formula & symmetry & method & remark & net magnetic moment μ [μB per atom] \\
\hline
Sr-Ga-Sn compound Sr$_{4}$Ga$_{10}$Sn$_{13}$ & I-43m & DFT-PBEsol & - & 0.00 \\
AgBe₃Cu₅V & P4mm & DFT (r2SCAN) & - & 0.00 \\
NiV$_{2}$N$_{3}$ (nickel vanadium nitride) & P6$_{3}$/mcm & DFT (r2SCAN) & - & 0.00 \\
Rh$_{2}$Zr$_{2}$O$_{7}$ (rhodium zirconium oxide) & Fd-3m & DFT (r2SCAN) & - & 0.00 \\
BaSn$_{2}$F$_{6}$·H$_{2}$O & P-1 & r2SCAN+rVV10 & - & 0.00 \\
GdV$_{2}$O$_{4}$ (gadolinium vanadium oxide) & Fddd & r2SCAN+U & - & 0.00 \\
zirconium tungstate & C2/m & DFT (r2SCAN) & - & 0.00 \\
Tl$_{2}$PdAs$_{4}$Se$_{8}$ & C2/c & r2SCAN+rVV10 & - & 0.00 \\
ordered Ge$_{0.5}$Si$_{0.5}$Se & P2$_{1}$/m & r2SCAN+rVV10 & - & 0.00 \\
Na$_{3}$GaV$_{2}$O$_{4}$ (sodium gallium vanadium oxide) & R-3m & DFT (r2SCAN) & - & 0.00 \\
YFeB2 & Pnma & DFT (r2SCAN) & - & 0.00 \\
Tl$_{4}$PbTeBr$_{8}$ & I-4 & r2SCAN+rVV10 & - & 0.00 \\
Sb$_{2}$Se$_{2}$S & R-3m & r2SCAN+rVV10 & - & 0.00 \\
GaAl4As5 & I-4 & DFT (r2SCAN) & - & 0.00 \\
BiAsO$_{3}$ & P2$_{1}$/m & r2SCAN+D4 & - & 0.00 \\
Ta$_{5}$C$_{4}$ (tantalum carbide) & I4/m & DFT (r2SCAN) & - & 0.00 \\
ZnAl$_{2}$SnN$_{4}$ (zinc aluminum tin nitride) & I-4 & r2SCANh & - & 0.00 \\
BaFe$_{2}$OS$_{2}$ & Pmmn & DFT (r2SCAN) & - & 0.00 \\
BeCd$_{2}$ZnAs$_{8}$ (beryllium cadmium zinc arsenide) & C222 & r2SCAN+rVV10 & - & 0.00 \\
B5C2 & C2 & r2SCAN+rVV10 & - & 0.00 \\
HfLaN₂O₄SrTa & P2₁ & hybrid DFT (HSE06) & - & 0.00 \\
Gd-Mn-Cu compound GdMnCu$_{4}$ & F-43m & DFT (r2SCAN) & the magnetic order is undecided & 0.00 \\
Rb$_{2}$SnTe$_{3}$ (rubidium tin telluride) & P-1 & hybrid DFT (HSE06) & - & 0.00 \\
Sr$_{9}$O$_{7}$ (strontium oxide) & R-3m & r2SCAN+rVV10 & - & 0.01 \\
LiBiTe$_{2}$ (lithium bismuth telluride) & R-3m & r2SCAN+rVV10 & - & 0.00 \\
VMn2Co3Ge3 & Pnma & DFT (r2SCAN) & the magnetic order is undecided & 1.14 \\
SrNb$_{2}$Se$_{4}$ (strontium niobium selenide) & Pbcm & hybrid DFT (HSE06) & - & 0.00 \\
CuCo$_{3}$O$_{7}$ (copper cobalt oxide) & P-1 & DFT (r2SCAN) & - & 0.36 \\
BiTeSe$_{3}$ & P2$_{1}$/m & r2SCAN+rVV10 & - & 0.00 \\
Co7NiSi16 & Fm-3m & DFT (r2SCAN) & - & 0.00 \\
Zn$_{2}$HfSnN$_{4}$ (zinc hafnium tin nitride) & Pc & DFT (r2SCAN) & - & 0.00 \\
MnCo3Al2 & P4/mmm & DFT (r2SCAN) & - & 0.00 \\